Simulation summary

crystal, symmetry, case, method, result, measured
orthorhombic V2OCl4, Pmmn, -, r2SCAN+U+rVV10, D_calc 2.78 g/cm^3; energy relative to the most stable decomposition products 27 meV/atom, -
Cr4Se3S3, Cmc21, -, r2SCAN+rVV10, D_calc 4.87 g/cm^3; energy relative to the most stable decomposition products 31 meV/atom; cohesive energy Ec 4.15 eV per atom, -
NbS4, P-1, no spin, r2SCAN+rVV10, D_calc 3.08 g/cm^3; cohesive energy Ec 4.53 eV per atom; density of states at the Fermi level 0.445 per eV per atom, "NbS4 (amorphous): density 3.38 g/cm³ (mechanochemically prepared powder, gas pycnometry)"
Tm2GeTe4, P1, -, r2SCAN+rVV10, D_calc 6.96 g/cm^3; energy relative to the most stable decomposition products 19 meV/atom, -
rhombohedral yttrium scandium oxide YSc3O6, R3, -, DFT (r2SCAN), D_calc 4.32 g/cm^3; energy relative to the most stable decomposition products 48 meV/atom; cohesive energy Ec 7.14 eV per atom, -
orthorhombic manganese molybdenum nitride MnMo3N2, Imm2, -, DFT (r2SCAN), D_calc 8.79 g/cm^3; energy relative to the most stable decomposition products 115 meV/atom; cohesive energy Ec 5.27 eV per atom; density of states at the Fermi level 0.50 per eV per atom, -
monoclinic vanadium oxide V3O4, C2/c, -, r2SCAN+U, D_calc 4.87 g/cm^3; energy relative to the most stable decomposition products 69 meV/atom, -
tetragonal copper zinc gallium sulfide CuZn2GaS4, I-4, -, DFT (r2SCAN), D_calc 4.27 g/cm^3; energy relative to the most stable decomposition products 5 meV/atom; cohesive energy Ec 3.53 eV per atom, -
trigonal Sc7As3S6, P-31m, -, r2SCAN+rVV10, D_calc 3.64 g/cm^3; cohesive energy Ec 5.54 eV per atom; density of states at the Fermi level 0.021 per eV per atom, -
trigonal calcium iron aluminum germanide CaFeAlGe2, P3m1, -, DFT (r2SCAN), D_calc 4.27 g/cm^3; energy relative to the most stable decomposition products 157 meV/atom; cohesive energy Ec 3.90 eV per atom, -
Zr3TiN5, Cmc21, -, DFT (r2SCAN), D_calc 6.21 g/cm^3; energy relative to the most stable decomposition products 34 meV/atom; cohesive energy Ec 6.88 eV per atom; density of states at the Fermi level 0.12 per eV per atom, -
orthorhombic YFe5CoNi3Si4, Ima2, -, DFT (r2SCAN), D_calc 6.69 g/cm^3; energy relative to the most stable decomposition products 134 meV/atom; cohesive energy Ec 5.00 eV per atom; density of states at the Fermi level 0.63 per eV per atom, -